ordered Hf0.5Ti0.5Ga2 (I-4m2), Hf_Ga⁰ (next to 6 Ga, 2 Hf and 4 Ti), 24-atom cell, from the pure elements; DFT (PBEsol); formation enthalpy 1.06 eV
AgAl (P3m1), V_Ag⁰ (site 1 of 4), 32-atom cell, Ag-rich; PET-OMat-S (machine-learned potential); formation enthalpy 0.77 eV
ordered In0.75Al0.25N (Pm), V_N⁰ (site 1 of 4), 32-atom cell, from the pure elements; PET-OMat-S (machine-learned potential); formation enthalpy 2.11 eV
hcp Ag (P63/mmc), V_Ag⁰, 36-atom cell, from the pure elements; DFT (PBE) (remark: doubtful: it includes the strain energy of another functional's geometry); formation enthalpy 0.80 eV [experiment: Ag (fcc, Fm-3m): vacancy formation energy 1.06 eV (quenching)]
Al4PAs2Sb (Pmm2), P_Al⁰ (next to 2 As, 1 P and 1 Sb), 32-atom cell, from the pure elements; MACE-MPA-0+D3(BJ) (machine-learned potential); formation enthalpy 1.92 eV
BN (P-6m2), Li_i⁰, 48-atom cell, B-rich; DFT (PBEsol) (remark: doubtful: it includes the strain energy of another functional's geometry); formation enthalpy 1.87 eV
ordered Ge0.25Si0.75O2 (Cmmm), Ge_Si⁰ (site 2 of 2), 24-atom cell, from the pure elements; SevenNet-0+D3(BJ) (machine-learned potential); formation enthalpy 3.28 eV
In2GaSe4, V_In⁰ (4-fold site) in a sheet, 28-atom cell, from the pure elements; revPBE (remark: doubtful: it includes the strain energy of another functional's geometry); formation enthalpy -0.54 eV
K2Sb4S7 (C2/c), neutral Sb-on-K antisite, 26-atom cell, from the pure elements; DFT (PBEsol) (remark: doubtful); formation enthalpy 2.87 eV
RuCuAl4 (R-3m), Cu_Ru⁰, 24-atom cell, from the pure elements; DFT (PBEsol); formation enthalpy 0.36 eV
HfZrTaSe6, V_Se⁰ (next to 2 Hf and 1 Ta) in a sheet, 27-atom cell, from the pure elements; DFT (r2SCAN); formation enthalpy 3.26 eV
IrPtSi2 (Pmc21), neutral Si vacancy (next to 4 Ir, 2 Pt and 2 Si), 32-atom cell, from the pure elements; PET-OMat-S (machine-learned potential); formation enthalpy 2.60 eV
MgCd3Zn4O8 (Cm), Cd_i⁰, 32-atom cell, from the pure elements; PBE+D3 (remark: doubtful: it includes the strain energy of another functional's geometry); formation enthalpy 3.51 eV
WGeSi (I4mm), V_Ge⁰, 27-atom cell, from the pure elements; AM05 (remark: doubtful: it includes the strain energy of another functional's geometry); formation enthalpy 2.41 eV
ZrTa2HfN2 (P4mm), Hf_i⁰, 24-atom cell, from the pure elements; DFT (PBEsol) (remark: doubtful); formation enthalpy 5.73 eV
GeBi3SbSe7 (P3m1), neutral Sb-on-Se antisite (site 5 of 7), 36-atom cell, from the pure elements; PET-MAD-S 1.6 (machine-learned potential) (remark: doubtful: it includes the strain energy of another functional's geometry); formation enthalpy 1.53 eV